Computed values

Q: What does PBEsol give for the Ca-Ag compound Ca5Ag (#123)?
A: The formation energy is -0.10 eV/atom.

Task: estimate the r²SCANh result for a neutral missing P atom in filled skutterudite ThFe4P12 (34-atom host supercell).
Answer: calculated widest gap near the Fermi level 0.664 eV, calculated gap between filled and empty levels 0.664 eV, net spin moment of the cell 1 μB and largest spin moment on one atom 0.352 μB

Q: What does PBEsol give for RbGeF2Cl (P21/m)?
A: The lowest optical phonon at the zone centre (negative if imaginary) is 31.73 cm⁻¹.

Q: What does HSE06+BSE give for a 2D form of PtSe2 (platinum selenide) (#166) (1L nanosheet)?
A: The binding energy of the lowest direct exciton is 0.501 eV and the energy of the lowest bright exciton is 1.724 eV.

Task: estimate the r2SCAN result for a (10-11)-oriented surface of Cu-Al compound CuAl4 (#166) (4.9 Å slab).
Answer: work function 4.32 eV

Q: What does HSE06 give for a Zn substitutional on In (site 2 of 2) in ordered In0.375Ga0.625Sb (#115) (substitution level 1/6)?
A: The calculated widest gap near the Fermi level is 0.415 eV and the calculated gap between filled and empty levels is 0.000 eV.

Task: estimate the vdW-DF3-opt2 result for MoRu3Al2 (P4/mmm) (remark: doubtful: it includes the strain energy of another functional's geometry).
Answer: formation energy -0.45 eV/atom

Task: estimate the PBEsol+D3(BJ) result for a thin film exposing the (100) face of CsHSe (slab thickness of about 10 Å, indexed in the ordered cell, Cs atoms nearest the surface replaced with Rb).
Answer: calculated smallest direct gap 2.727 eV

Task: estimate the LDA result for a neutral O interstitial in MgZnGa4O8 (R3m) (28-atom cell, from the pure elements) (remark: doubtful: it includes the strain energy of another functional's geometry).
Answer: formation energy 2.08 eV

Q: What does PET-OMAD-S (machine-learned potential) give for a S substitutional on Te (next to 3 Pb and 3 Sn) in MgPb3Sn2Te6 (magnesium lead tin telluride) (#2) (substitution level 1/18)?
A: The substitution energy is -0.19 eV.

Q: What does PBEsol give for the (001) surface of Ti6MoCo5 (Immm) (12.6 Å film)?
A: The work function is 4.35 eV.

Task: estimate the HSE06 result for an In substitutional on Ge (site 1 of 6) in ordered Sn0.0625Ge0.9375 (#111) (x_In = 6.67%).
Answer: density of states within about 0.4 eV of the Fermi level 0.116 states/eV per atom

Q: What does PBEsol give for Zn2CdHgTe2Se2 (#5)?
A: The volume is 28.1 Å³/atom.

Task: estimate the HSE06 result for the Sr-Pd-Ga-Sn compound Sr3Pd3Ga2Sn (#38) (remark: doubtful: the cells may differ in a second way, such as a distortion that only some of them made, so their differences needn't come from the stated change).
Answer: density of states within about 0.4 eV of the Fermi level 0.347 states/eV per atom and energy of mixing from SrPdGa and SrPdSn in the P-62m structure -4.373 meV/atom

Task: estimate the r²SCAN+D3(BJ) result for a 2D form of AsP (#166) (layer count 2).
Answer: ionization energy 5.89 eV

Q: What does r2SCAN give for an Ag substitutional on Ir in D019 WIr3 (substitution level 1/18)?
A: The density of states within about 0.4 eV of the Fermi level is 0.566 states/eV per atom.